We ran r2SCAN meta-GGA on diffusion of the pair of substitutional Mg and a vacancy on Al sites in bulk L12 Al3Sc (remark: not checked against measurements) and found that its migration barrier E_m is 1.09 eV. When vacancy-mediated manganese diffusion in hexagonal NbN (niobium nitride) (P-6m2) (occupying the N lattice site, associated with a missing N atom) is calculated with RPBE on r2SCAN geometries (remark: not checked against measurements; an upper bound; a lower path may be missing; activation energies built on it missed their lab check), the barrier to migration parallel to the (001) plane is 3.03 eV, the E_m (3D), upper bound is 4.58 eV and the energy of the highest solute–vacancy exchange transition state above the lowest-energy solute–vacancy pair is 2.22 eV. When vacancy-mediated titanium diffusion in cubic RhAl (rhodium aluminide) (Pm-3m) (occupying the Al lattice site, associated with a missing Al atom) is calculated with optB86b-vdW on r2SCAN geometries (remark: not checked against measurements; activation energies built on it missed their lab check), the migration barrier in all three dimensions is 2.69 eV and the energy of the highest solute–vacancy exchange transition state above the lowest-energy solute–vacancy pair is 2.69 eV. We ran PBEsol on r2SCAN geometries on vacancy-mediated rhodium diffusion in tetragonal Ru2Al3 (I4/mmm) (starting from an Rh_Al–V_Al pair, whose minimum-energy arrangement puts Rh on the Ru sublattice) (remark: not checked against measurements; an upper bound; activation energies built on it missed their lab check) and found that its barrier to migration parallel to the (001) plane is 1.41 eV, its E_m (3D), upper bound is 3.52 eV and its energy of the highest solute–vacancy exchange transition state above the lowest-energy solute–vacancy pair is 1.28 eV. We ran optB86b-vdW on r2SCAN geometries on migration of the sodium interstitial in hexagonal Ta5N6 (P6_3/mcm) (remark: not checked against measurements; a lower path may be missing; may be a little too low, as the path may rely on the cell's periodic images) and found that its barrier to migration parallel to the (001) plane is 5.06 eV, its E_m (3D), upper bound is 8.46 eV and its solution energy at the highest saddle point, relative to bulk Na is 5.43 eV. When vacancy-mediated niobium diffusion in orthorhombic IrSi (iridium monosilicide) (Pnma) (Ir sublattice, paired with V_Ir, lattice parameters b < a < c) is calculated with optB86b-vdW on r2SCAN geometries (remark: not checked against measurements; an upper bound; activation energies built on it missed their lab check), the migration barrier E_m (∥ [010]) is 2.86 eV, the upper estimate of the hopping barrier for two-dimensional migration within the (001) plane is 3.34 eV, the E_m (3D), upper bound is 3.34 eV and the energy of the highest solute–vacancy exchange transition state above the lowest-energy solute–vacancy pair is 2.78 eV. We ran HSE06 hybrid DFT on diffusion of the pair of substitutional Ge and a vacancy on Si sites along the Σ13 (510)[001] symmetric tilt grain boundary in diamond-cubic Si (q = 0 e) (remark: not checked against measurements) and found that its [001] migration barrier is 2.40 eV, its [1-50] migration barrier is 2.51 eV, its lowest-direction migration energy relative to bulk is 1.79 eV and its migration barrier in the easiest direction minus the bulk's, plus the segregation energy is 0.10 eV. We ran r2SCAN meta-GGA on diffusion of the pair of substitutional Si and a vacancy on Al sites along the Σ5 (310)[001] symmetric tilt grain boundary in CsCl-type IrAl (remark: not checked against measurements) and found that its [001] migration barrier is 1.30 eV, its [1-30] migration barrier is 3.89 eV, its lowest-direction migration energy relative to bulk is -1.33 eV and its migration barrier in the easiest direction minus the bulk's, plus the segregation energy is -1.59 eV. When vacancy-mediated yttrium diffusion in tetragonal Nb4N3 (I4/mmm) (occupying the Nb lattice site, associated with a missing Nb atom) is calculated with RPBE on r2SCAN geometries (remark: not checked against measurements; activation energies built on it missed their lab check), the barrier to migration parallel to the (001) plane is 3.59 eV, the E_m (3D), upper bound is 4.30 eV and the energy of the highest solute–vacancy exchange transition state above the lowest-energy solute–vacancy pair is 3.59 eV. When migration of the chromium interstitial in tetragonal W2N (ditungsten nitride) (I4_1/amd) is calculated with PBEsol on r2SCAN geometries (remark: not checked against measurements; the host's order may not be its lowest), the migration barrier in all three dimensions is 0.73 eV and the solution energy at the highest saddle point, relative to bulk Cr is 6.06 eV. When vacancy-mediated molybdenum diffusion in hexagonal VN (vanadium nitride) (P-6m2) (occupying the V lattice site, associated with a missing V atom) is calculated with PBEsol on r2SCAN geometries (remark: not checked against measurements; activation energies built on it missed their lab check), the migration barrier E_m (∥ [001]) is 3.11 eV, the E_m (3D), upper bound is 3.88 eV and the energy of the highest solute–vacancy exchange transition state above the lowest-energy solute–vacancy pair is 3.11 eV. We ran DFT (PBEsol) on diffusion of the pair of substitutional Cl and a vacancy on Si sites along the (103)[010] symmetric tilt grain boundary in C11b WSi2 (remark: not checked against measurements) and found that its [010] migration barrier is 2.39 eV, its [-301] migration barrier is 2.91 eV, its lowest-direction migration energy relative to bulk is 1.03 eV and its migration barrier in the easiest direction minus the bulk's, plus the segregation energy is -0.65 eV. When vacancy-mediated lithium diffusion in trigonal Nb2N (diniobium nitride) (P-31m) (occupying the Nb lattice site, associated with a missing Nb atom) is calculated with r2SCAN meta-GGA (remark: not checked against measurements; activation energies built on it missed their lab check), the barrier to migration parallel to the (001) plane is 3.16 eV, the E_m (3D), upper bound is 3.65 eV and the energy of the highest solute–vacancy exchange transition state above the lowest-energy solute–vacancy pair is 1.45 eV. We ran DFT (PBEsol) on migration of the zinc interstitial in rutile germanium dioxide (P4_2/mnm) (path: the lowest for long-range travel along one line, charge +2) (remark: not checked against measurements) and found that its diffusion barrier is 0.04 eV, its migration volume (positive if pressure raises the barrier) is 0.1 Å3, its strain derivative of the migration barrier for biaxial strain in the (001) plane (tensile positive) is 4 meV/% and its strain derivative of the migration barrier for uniaxial stress along [100] (tensile strain positive) is 1 meV/%. When vacancy-mediated calcium diffusion in orthorhombic MoN (molybdenum mononitride) (Pnma) (on the Mo site, paired with a V_Mo, axes b < c < a) is calculated with PBEsol on r2SCAN geometries (remark: not checked against measurements; the perfect host can distort, which makes this less sure; a structure wasn't relaxed in its final electronic state; activation energies built on it missed their lab check), the migration barrier E_m (∥ [010]) is 3.30 eV, the upper estimate of the hopping barrier for two-dimensional migration within the (100) plane is 3.61 eV, the E_m (3D), upper bound is 3.77 eV and the energy of the highest solute–vacancy exchange transition state above the lowest-energy solute–vacancy pair is 0.77 eV. When diffusion of the O interstitial or interstitialcy along the (10-12) twin boundary in WC-type TaN is calculated with r2SCAN meta-GGA (remark: not checked against measurements), the [1-210] migration barrier is 1.39 eV, the [10-1-1] migration barrier is 4.19 eV, the lowest-direction migration energy relative to bulk is -2.86 eV and the migration barrier in the easiest direction minus the bulk's, plus the segregation energy is -6.17 eV. We ran r2SCAN meta-GGA on vacancy-mediated titanium diffusion in hexagonal V2AlC (vanadium aluminum carbide) (P6_3/mmc) (occupying the Al lattice site, associated with a missing Al atom) (remark: not checked against measurements; activation energies built on it missed their lab check) and found that its barrier to migration parallel to the (001) plane is 1.10 eV and its energy of the highest solute–vacancy exchange transition state above the lowest-energy solute–vacancy pair is 1.10 eV. When diffusion of nickel-site zinc via nickel vacancies in fcc nickel (path: the lowest for long-range travel) is calculated with RPBE, the diffusion barrier is 1.11 eV. We ran optB86b-vdW on r2SCAN geometries on migration of the gallium interstitial in trigonal V2N (divanadium nitride) (P-31m) (remark: not checked against measurements) and found that its barrier to migration parallel to the (001) plane is 1.60 eV, its migration barrier in all three dimensions is 2.74 eV and its solution energy at the highest saddle point, relative to bulk Ga is 6.48 eV. We ran r2SCAN meta-GGA on Σ3 (111)[1-10] symmetric tilt grain-boundary diffusion of the substitutional Sn–vacancy pair, vacancy on Ni sites, in CsCl-type NiAl (remark: not checked against measurements; a path might leave an antisite behind; a lower path may exist) and found that its [1-10] migration barrier is 2.82 eV and its [11-2] migration barrier is 2.82 eV. When vacancy-mediated silicon diffusion in cubic HfC (hafnium carbide) (Fm-3m) (occupying the C lattice site, associated with a missing C atom) is calculated with PBEsol on r2SCAN geometries (remark: not checked against measurements; activation energies built on it missed their lab check), the migration barrier in all three dimensions is 3.00 eV and the energy of the highest solute–vacancy exchange transition state above the lowest-energy solute–vacancy pair is 2.86 eV. We ran optB86b-vdW on r2SCAN geometries on Bi migration by the vacancy mechanism in Ni2Al3 (P-3m1) (on Al's site, paired with a vacancy of Al) (remark: not checked against measurements; an upper bound; activation energies built on it missed their lab check) and found that its barrier to migration parallel to the (001) plane is 1.73 eV, its E_m (3D), upper bound is 2.32 eV and its energy of the highest solute–vacancy exchange transition state above the lowest-energy solute–vacancy pair is 0.89 eV. We ran r2SCAN meta-GGA on diffusion of the pair of substitutional Cu and a vacancy on Si sites along the (110) twin boundary in MnP-type NiSi (remark: not checked against measurements; a path might leave an antisite behind) and found that its [001] migration barrier is 1.68 eV, its [1-10] migration barrier is 1.68 eV, its lowest-direction migration energy relative to bulk is 0.57 eV and its migration barrier in the easiest direction minus the bulk's, plus the segregation energy is -0.77 eV. When diffusion of the pair of substitutional S and a vacancy on Ru sites along the Σ3 (111)[1-10] symmetric tilt grain boundary in CsCl-type RuAl is calculated with DFT (PBEsol) (remark: not checked against measurements), the [1-10] migration barrier is 2.30 eV and the [11-2] migration barrier is 2.30 eV. When vacancy-mediated tantalum diffusion in cubic Ni3Si (trinickel silicide) (Pm-3m) (occupying the Ni lattice site, associated with a missing Ni atom) is calculated with optB86b-vdW on r2SCAN geometries (remark: not checked against measurements; an upper bound; activation energies built on it missed their lab check), the migration barrier in all three dimensions is 0.94 eV and the energy of the highest solute–vacancy exchange transition state above the lowest-energy solute–vacancy pair is 0.42 eV. When migration of the gallium interstitial in cubic NiSi2 (nickel disilicide) (Fm-3m) is calculated with RPBE on r2SCAN geometries (remark: not checked against measurements), the migration barrier in all three dimensions is 1.35 eV and the solution energy at the highest saddle point, relative to bulk Ga is 4.81 eV. We ran r2SCAN meta-GGA on vacancy-mediated indium diffusion in hexagonal WC (tungsten carbide) (P-6m2) (occupying the W lattice site, associated with a missing W atom) (remark: not checked against measurements; activation energies built on it missed their lab check) and found that its barrier to migration parallel to the (001) plane is 4.13 eV, its E_m (3D), upper bound is 4.22 eV and its energy of the highest solute–vacancy exchange transition state above the lowest-energy solute–vacancy pair is 1.62 eV. When Sc migration by the vacancy mechanism in TiAl3 (I4/mmm) (on Al's site, paired with a vacancy of Al) is calculated with RPBE on r2SCAN geometries (remark: not checked against measurements; an upper bound; activation energies built on it missed their lab check), the barrier to migration parallel to the (001) plane is 1.69 eV, the E_m (3D), upper bound is 2.23 eV and the energy of the highest solute–vacancy exchange transition state above the lowest-energy solute–vacancy pair is 0.85 eV. We ran PBEsol on r2SCAN geometries on migration of the chromium interstitial in tetragonal Mo2N (dimolybdenum nitride) (I4_1/amd) (remark: not checked against measurements; the host's order may not be its lowest; the perfect host can distort, which makes this less sure) and found that its migration barrier E_m (∥ [001]) is 0.09 eV, its migration barrier in all three dimensions is 0.19 eV and its solution energy at the highest saddle point, relative to bulk Cr is 4.80 eV. When Li migration by the interstitial mechanism in Hf (P63/mmc) is calculated with PBEsol on r2SCAN geometries (remark: not checked against measurements; activation energies built on it missed their lab check), the migration barrier E_m (∥ [001]) is 0.21 eV and the migration barrier in all three dimensions is 0.61 eV. When vacancy-mediated bismuth diffusion in hexagonal Re (rhenium) (P6_3/mmc) (occupying the Re lattice site, associated with a missing Re atom) is calculated with r2SCAN meta-GGA (remark: not checked against measurements), the migration barrier in all three dimensions is 2.07 eV, the energy of the highest solute–vacancy exchange transition state above the lowest-energy solute–vacancy pair is 0.78 eV and the vacancy–solute binding energy, positive for attraction is 0.84 eV. We ran optB86b-vdW on r2SCAN geometries on vacancy-mediated gallium diffusion in cubic Ta (tantalum) (Im-3m) (occupying the Ta lattice site, associated with a missing Ta atom) (remark: not checked against measurements) and found that its migration barrier in all three dimensions is 0.88 eV, its energy of the highest solute–vacancy exchange transition state above the lowest-energy solute–vacancy pair is 0.57 eV and its vacancy–solute binding energy, positive for attraction is 0.42 eV.